According to r2SCAN+rVV10, the reaction SiH3CH3(g) → SiH2CH3* + H* (dissociative adsorption) at the two atoms of one dimer (bare Si and bare Si) on otherwise H-covered 3C-SiC(001)-2×1 (1.52 nm² cell) has a R(Si-Si) in the transition-state geometry, new bond of 3.09 Å, a transition-state interatomic distance of the H–Si bond made in the reaction of 1.57 Å, a R(Si-H) in the transition-state geometry, bond broken of 1.84 Å and a lower bound on ν‡ (imaginary mode, absolute value) of 264 1/cm.